gallium telluride Ga2Te3, two-dimensional crystal, keeping the Sb2Te3 lattice
functional: r2SCAN
valence band maximum below the vacuum level: 5.14 eV

GeBiSbTe4, two-dimensional crystal
functional: SCAN
remark: doubtful
valence band maximum below the vacuum level: 5.27 eV